Simulation summary

ordered ZrS₀.₂₅Te₁.₇₅ in P3m1, trigonal by rVV10 => shear modulus (Hill average) 13.69 GPa, Young's modulus (Hill average) 36.17 GPa, elastic constant C11 81.60 GPa, elastic constant C12 31.13 GPa, elastic constant C13 15.67 GPa, elastic constant C33 40.47 GPa
InAl₅P₄As₂ in P3m1, trigonal by PET-MAD-S 1.6 (machine-learned potential) => shear modulus (Hill average) 40.82 GPa, Young's modulus (Hill average) 103.2 GPa, elastic constant C11 133.3 GPa, elastic constant C12 45.04 GPa, elastic constant C13 36.69 GPa, elastic constant C33 150.8 GPa
Hf₂N₂S in P3̄m1, trigonal by PET-OMAD-S (machine-learned potential) => shear modulus (Hill average) 85.96 GPa, Young's modulus (Hill average) 221.2 GPa, elastic constant C11 305.6 GPa, elastic constant C12 152.2 GPa, elastic constant C13 96.64 GPa, elastic constant C33 267.4 GPa
CoPt₃Si₈ in Pm3̄m, cubic by PET-OMAD-S (machine-learned potential) => shear modulus (Hill average) 38.31 GPa, Young's modulus (Hill average) 106.4 GPa, highest zone-centre vibration of the computed cell 399.7 cm⁻¹, energy of mixing from CoSi2 and PtSi2 in the Fm-3m structure -14.52 meV/atom, Poisson's ratio (Hill average) 0.389, longitudinal speed of sound in a polycrystal 5.114 km/s
CaS₂ in Immm, orthorhombic by DFT-PBEsol => shear modulus (Hill average) 12.80 GPa, Young's modulus (Hill average) 35.37 GPa, Poisson's ratio (Hill average) 0.381, longitudinal speed of sound in a polycrystal 5.113 km/s, transverse speed of sound in a polycrystal 2.238 km/s, elastic Debye temperature 266.3 K
Hg₅Zn₂S₇ in I4̄m2, tetragonal by PET-OMat-S (machine-learned potential) => shear modulus (Hill average) 19.72 GPa, Young's modulus (Hill average) 52.73 GPa, elastic constant C11 85.20 GPa, elastic constant C12 27.40 GPa, elastic constant C13 47.35 GPa, elastic constant C33 71.97 GPa
Sn₃Si₄Ge₂C₃ in Cm, monoclinic by SevenNet-l3i5 (machine-learned potential) => shear modulus (Hill average) 33.47 GPa, Young's modulus (Hill average) 88.80 GPa, highest zone-centre vibration of the computed cell 759.7 cm⁻¹, energy of mixing from SnGe2C and SnSi2C in the R3m structure 55.65 meV/atom, Poisson's ratio (Hill average) 0.327, Vickers hardness (empirical estimate) 5.054 GPa
SrPbF6 in P312 by DFT-PBEsol => shear modulus (Hill average) 10.27 GPa, Young's modulus (Hill average) 26.17 GPa, elastic constant C11 21.57 GPa, elastic constant C12 12.56 GPa, elastic constant C13 19.96 GPa
MgTaGe in P4/nmm, tetragonal by PET-OMAD-S (machine-learned potential) => shear modulus (Hill average) 46.51 GPa, Young's modulus (Hill average) 120.6 GPa, elastic constant C11 138.4 GPa, elastic constant C12 105.0 GPa, elastic constant C13 48.79 GPa, elastic constant C33 205.8 GPa
BeCd₂Hg₃Te₆ in P3m1, trigonal by PET-MAD-S 1.6+D3(BJ) (machine-learned potential) => shear modulus (Hill average) 12.89 GPa, Young's modulus (Hill average) 35.15 GPa, elastic constant C11 61.49 GPa, elastic constant C12 32.38 GPa, elastic constant C13 30.14 GPa, elastic constant C33 79.54 GPa
Ge4SeTe3 in P4/mmm by PET-OMAD-S (machine-learned potential) => shear modulus (Hill average) 30.80 GPa, Young's modulus (Hill average) 78.59 GPa, elastic constant C11 97.93 GPa, elastic constant C12 65.06 GPa, elastic constant C13 10.63 GPa, elastic constant C33 157.5 GPa
ZnAl₄P₄S in R3m, rhombohedral by MACE-MPA-0 (machine-learned potential) => shear modulus (Hill average) 39.01 GPa, Young's modulus (Hill average) 101.9 GPa, elastic constant C11 153.1 GPa, elastic constant C12 62.82 GPa, elastic constant C13 48.36 GPa, elastic constant C33 163.4 GPa
AuAg₄ in Immm, orthorhombic by EAM (force field) => shear modulus (Hill average) 32.56 GPa, Young's modulus (Hill average) 88.83 GPa, Poisson's ratio (Hill average) 0.364, longitudinal speed of sound in a polycrystal 3.515 km/s, transverse speed of sound in a polycrystal 1.625 km/s, elastic Debye temperature 212.2 K
ordered W₀.₅Mo₁.₅Nb in Cmmm, orthorhombic by PET-OMat-S (machine-learned potential) => shear modulus (Hill average) 81.87 GPa, Young's modulus (Hill average) 219.6 GPa, Poisson's ratio (Hill average) 0.341, longitudinal speed of sound in a polycrystal 5.568 km/s, transverse speed of sound in a polycrystal 2.733 km/s, elastic Debye temperature 358.2 K
SrMg₂As₂O₈ in R3̄, rhombohedral by MACE-MPA-0 (machine-learned potential) => shear modulus (Hill average) 41.36 GPa, Young's modulus (Hill average) 101.0 GPa, elastic constant C11 176.3 GPa, elastic constant C12 66.76 GPa, elastic constant C13 27.78 GPa, elastic constant C33 54.26 GPa
Mo2WTiSi4 in Pmm2 by MACE-MPA-0 (machine-learned potential) (remark: doubtful: it relaxed to a cell whose proportions differ from the given one's by over 8%) => shear modulus (Hill average) 71.43 GPa, Young's modulus (Hill average) 187.4 GPa, Poisson's ratio (Hill average) 0.312, longitudinal speed of sound in a polycrystal 5.971 km/s, transverse speed of sound in a polycrystal 3.121 km/s, elastic Debye temperature 419.9 K
Ta4Mo in C2/m by EAM (force field) => shear modulus (Hill average) 77.07 GPa, Young's modulus (Hill average) 205.7 GPa, Poisson's ratio (Hill average) 0.335, longitudinal speed of sound in a polycrystal 4.458 km/s, transverse speed of sound in a polycrystal 2.223 km/s, elastic Debye temperature 286.2 K
BeCd₃Se₂Te₂ in Fmm2, orthorhombic by MACE-MPA-0 (machine-learned potential) => shear modulus (Hill average) 16.73 GPa, Young's modulus (Hill average) 44.45 GPa, highest zone-centre vibration of the computed cell 411.4 cm⁻¹, energy of mixing from Be2SeTe and Cd2SeTe in the P-4m2 structure 27.34 meV/atom, Poisson's ratio (Hill average) 0.328, longitudinal speed of sound in a polycrystal 3.484 km/s
ZnB₂GeO₆ in R3̄, rhombohedral by MACE-MPA-0 (machine-learned potential) => shear modulus (Hill average) 79.10 GPa, Young's modulus (Hill average) 203.8 GPa, elastic constant C11 364.3 GPa, elastic constant C12 119.6 GPa, elastic constant C13 72.37 GPa, elastic constant C33 234.8 GPa
Zr2RhP in Amm2 by PET-OMat-S (machine-learned potential) => shear modulus (Hill average) 54.19 GPa, Young's modulus (Hill average) 145.3 GPa, Poisson's ratio (Hill average) 0.341, longitudinal speed of sound in a polycrystal 5.529 km/s, transverse speed of sound in a polycrystal 2.715 km/s, elastic Debye temperature 347.2 K
Li₂GeSe₃ in Imm2, orthorhombic by PET-OMAD-S (machine-learned potential) => shear modulus (Hill average) 9.91 GPa, Young's modulus (Hill average) 26.89 GPa, Poisson's ratio (Hill average) 0.357, longitudinal speed of sound in a polycrystal 3.395 km/s, transverse speed of sound in a polycrystal 1.599 km/s, elastic Debye temperature 188.1 K
Ti₂AgZn in I4/mmm, tetragonal by PET-OMat-S (machine-learned potential) => shear modulus (Hill average) 32.92 GPa, Young's modulus (Hill average) 88.85 GPa, elastic constant C11 131.2 GPa, elastic constant C12 69.56 GPa, elastic constant C13 84.25 GPa, elastic constant C33 153.5 GPa
ZnCdHgO3 in P1 by DFT (r2SCAN) => shear modulus (Hill average) 16.16 GPa, Young's modulus (Hill average) 46.27 GPa, highest zone-centre vibration of the computed cell 515.1 cm⁻¹, Poisson's ratio (Hill average) 0.432, longitudinal speed of sound in a polycrystal 4.131 km/s, transverse speed of sound in a polycrystal 1.432 km/s
CsAgMgTe₂ in I4̄m2, tetragonal by PET-OMat-S+D3(BJ) (machine-learned potential) => shear modulus (Hill average) 12.76 GPa, Young's modulus (Hill average) 32.49 GPa, elastic constant C11 48.89 GPa, elastic constant C12 10.87 GPa, elastic constant C13 15.75 GPa, elastic constant C33 33.74 GPa